Task: estimate the HSE06 result for Ni3Mo2Al [P4/mmm, No. 123].
Answer: stiffness matrix element C33 289.8 GPa, stiffness matrix element C44 147.2 GPa, Poisson's ratio (Hill) 0.319, longitudinal sound velocity vl (polycrystalline) 6.365 km s⁻¹, polycrystalline transverse sound velocity 3.283 km s⁻¹ and θD from the mean sound velocity 473.3 K

Task: estimate the SOGGA result for ZrTiSn2Se2 [P4mm, No. 99].
Answer: stiffness matrix element C33 223.0 GPa, stiffness matrix element C44 27.32 GPa and Poisson's ratio (Hill) 0.303

Task: estimate the PBEsol result for BaAg2TlSe4 [I-42m].
Answer: stiffness matrix element C33 46.35 GPa, stiffness matrix element C44 14.20 GPa, Poisson's ratio (Hill) 0.325, longitudinal sound velocity vl (polycrystalline) 3.207 km s⁻¹, polycrystalline transverse sound velocity 1.633 km s⁻¹ and θD from the mean sound velocity 182.4 K

Task: estimate the optB86b-vdW result for Ru2NiGeSi2 [P4/mmm, No. 123].
Answer: stiffness matrix element C33 370.9 GPa, stiffness matrix element C44 66.06 GPa, Poisson's ratio (Hill) 0.346, longitudinal sound velocity vl (polycrystalline) 6.067 km s⁻¹, polycrystalline transverse sound velocity 2.942 km s⁻¹ and θD from the mean sound velocity 422.7 K

Task: estimate the r2SCAN result for Co2AgSn4 [R-3m, No. 166].
Answer: stiffness matrix element C33 168.9 GPa, stiffness matrix element C44 46.17 GPa, Poisson's ratio (Hill) 0.302, longitudinal sound velocity vl (polycrystalline) 4.270 km s⁻¹, polycrystalline transverse sound velocity 2.273 km s⁻¹ and θD from the mean sound velocity 280.7 K

Q: What does PBEsol give for TaPd8 [I4/mmm]?
A: The stiffness matrix element C33 is 272.5 GPa, the stiffness matrix element C44 is 109.6 GPa, the Poisson's ratio (Hill) is 0.343, the longitudinal sound velocity vl (polycrystalline) is 4.945 km s⁻¹, the polycrystalline transverse sound velocity is 2.417 km s⁻¹ and the θD from the mean sound velocity is 329.9 K.

Q: What does r2SCAN give for MgY3Al2 [P4/mmm, No. 123]?
A: The stiffness matrix element C33 is 75.84 GPa, the stiffness matrix element C44 is 65.28 GPa, the Poisson's ratio (Hill) is 0.237, the longitudinal sound velocity vl (polycrystalline) is 5.263 km s⁻¹, the polycrystalline transverse sound velocity is 3.090 km s⁻¹ and the θD from the mean sound velocity is 350.3 K.

Task: estimate the r2SCAN result for Cs2CuSbCl6 [Fm-3m, No. 225].
Answer: stiffness matrix element C33 42.28 GPa, stiffness matrix element C44 15.65 GPa, Poisson's ratio (Hill) 0.365, longitudinal sound velocity vl (polycrystalline) 3.498 km s⁻¹, polycrystalline transverse sound velocity 1.611 km s⁻¹ and θD from the mean sound velocity 177.9 K